Task: estimate the TPSS result for HgMg3O2S2 (No. 5) (remark: doubtful: it includes the strain energy of another functional's geometry).
Answer: alloy formation enthalpy from the I-42d parent compounds Hg2OS and Mg2OS -21.38 meV/atom